DFT results

Crystal & Case & Method & Remark & Thermodynamic transition level ε(0/-1) relative to the 4H-SiC valence band maximum [eV] \\
\hline
a C vacancy near the interface of SiO2 on 4H-SiC(11-20) & 3.8 Å into the 4H-SiC from interface 2, at a site bonded to 4 Si & HISS & one site in one model; a metastable level in HSE06; includes a wider rearrangement of the stack; the same calculation in HSE06 missed its lab check & 3.46 \\